Within r²SCAN with HSE06's shift, amorphous In0.88Mg0.12O1.44 (remark: a learned potential made the glass) is found to have a n at 633 nm of 2.117. Within r²SCAN+rVV10, amorphous Ge25Sb14Se55Te6 (remark: a learned potential made the glass; its conductivities tend to be high) is found to have a Cahill–Pohl κ_min at 300 K of 0.29 W/mK, a Cahill–Pohl κ_min(T → ∞) of 0.29 W/mK, a compressional wave velocity of 2.42 km s⁻¹ and a transverse sound velocity of 1.33 km s⁻¹.